DFT results

compound, system, method, remark, result
amorphous oxide of In and Ga in the atomic ratio 2:1, "O atom (of a hydroxyl; neighbours In at 2.22 Å (which has 5 O), Ga at 2.22 Å (6 O), In at 2.43 Å (6 O); H at 0.971 Å; 0.97 Å from the defect) at interstitial H (charge +1; as a hydroxyl; nearest metals In at 2.6 Å, Ga at 2.6 Å, In at 2.7 Å, In at 2.8 Å and In at 3.5 Å), broadened by 1 eV, energy scale aligned to the experimental peak of ZnO", r2SCAN with half a core hole, not checked against measurements; a learned potential made the glass, maximum cross section σ_max of the sole O K-edge absorption peak 1.28 Mb
Ge–Si bond oxidation reaction between GeH(SiH₃)(OH)-SiH₃ (cluster representation of SiGe) and the aqueous H₂O₂/HCl system, "microsolvated by 3 additional waters, 1 M etchant with its components preassociated, oxidation via a stepwise route", ωB97M-V/SMD//B3LYP-D4, this method missed its lab check; the change with temperature is unreliable; ωB97M-V's barriers for Ge and SiGe are far above those from measured etch rates, "free energy of activation ΔG_act (80 °C, max. rise from reactants or any prior minimum) 99.7 kJ/mol; log10 of the reaction rate per bond in 1/s from the Eyring equation at 80 °C with the preassociated etchant complex at 1 M -1.9"